- Nb(110) with 3.3 Br per nm² on its terrace, etch step *NbBr + *Br → NbBr2(g) (the Nb is an adatom, and takes Br from the terrace), 1.23 nm² cell: r2SCAN+rVV10 niobium-bromine distance in the transition-state geometry, for the bond that forms 3.58 Å, Nb–Br separation at the saddle point (shortest of 3 bonds broken in the reaction) 2.68 Å, Nb–Br separation at the saddle point (longest of 3 bonds broken in the reaction) 3.00 Å, lower limit of the imaginary vibrational frequency at the transition state 39 1/cm